Simulation summary

Formula & Symmetry & Case & Theory & Electron affinity (EA) [eV] & experiment \\
\hline
(0001) hexagonal trisodium antimonide surface & P6_3/mmc & slab thickness = 4.8 Å & HSE06@PBE & 2.00 & Na3Sb (P63/mmc): electron affinity = 2.1 eV \\
(11-20) trigonal Sc2CS surface & P3m1 & slab thickness = 5.7 Å & DFT (PBEsol) & 2.18 & - \\
Mg3Zn2O5 & I4/mmm & (110) surface, 4.2 Å film & DFT (PBEsol) & 2.89 & - \\
HfO2 & P42/nmc & (100) surface, 5.3 Å film & DFT (PBEsol) & 2.10 & HfO2 (phase not stated): electron affinity = 2.5 eV \\